Simulation summary

We ran r2SCAN+rVV10 on the reaction O-H* + In(NMe2)3 → O-In(NMe2)2* + HNMe2 (first ligand exchange) on hydroxylated In₂O₃ (bixbyite) (111), 3.4 bridging OH/nm^2 (1.78 nm² surface cell) (remark: the path is probably at a poor site) and found that its length of the newly formed In-O bond in the product is 2.14 Å.

When the reaction Hf-O-H* + InMe3 → Hf-O-InMe2* + CH4 (next cycle's ligand exchange; following O-H* + HfCl4 → O-HfCl3* + HCl and then O-HfCl3* + H2O → O-HfCl2(OH)* + HCl and then O-HfCl2(OH)* + H2O → O-HfCl(OH)2* + HCl and then O-HfCl(OH)2* + H2O → O-Hf(OH)3* + HCl; the grafted Hf is bonded to one O and one OH of the surface) on α-cristobalite SiO2(101) with 4.9 single silanols per nm² (1.63 nm² cell) is calculated with r2SCAN+rVV10, the length of the newly formed In-O bond in the product is 2.10 Å.